First-principles data

Q: What does DFT (LDA) give for SnTiS₄ (P2₁/c)?
A: The calculated E_g is 0.00 eV.

Q: What does DFT (r2SCAN) give for MnNa₂H₆ (Fm3̄m)?
A: The calculated E_g is 2.89 eV.

Q: What does DFT (r2SCAN) give for the (010) face of V₂BaO₆ (P2₁/c) (10.6 Å slab)?
A: The calculated E_g is 2.39 eV.

Q: What does hybrid DFT (HSE06) give for the (100) face of FeLaCN (P4/nmm) (7.2 Å slab)?
A: The calculated E_g is 0.00 eV.

Task: estimate the DFT-PBEsol result for PtAuAg10 (Cm).
Answer: calculated E_g 0.00 eV

Q: What does HLE17 give for the (112̄0) face of ScKSeTe (R3m) (4.1 Å slab)?
A: The calculated E_g is 2.22 eV.

Task: estimate the hybrid DFT (HSE06) result for the (110) face of Ag₂YLa (Fm3̄m) (7.8 Å slab).
Answer: calculated E_g 0.00 eV

Q: What does hybrid DFT (HSE06) give for Li₂CsSb (Pmmn)?
A: The calculated E_g is 1.40 eV.

Task: estimate the hybrid DFT (HSE06) result for the (0001) face of Zn₃Ta (P6₃/mmc) (15.5 Å slab).
Answer: calculated E_g 0.00 eV

Task: estimate the GW (G0W0 from r²SCAN) result for the (001) face of PbS₂ (Pnnm) (10.9 Å slab).
Answer: calculated E_g 1.12 eV

Q: What does hybrid DFT (HSE06) give for the (010) surface of HT-TiPtGe (Pnma) (3.9 Å film)?
A: The calculated E_g is 0.00 eV.

Q: What does hybrid DFT (HSE06) give for the (010) face of Mg₆S₅Se (C2/m) (11.1 Å slab)?
A: The calculated E_g is 2.68 eV.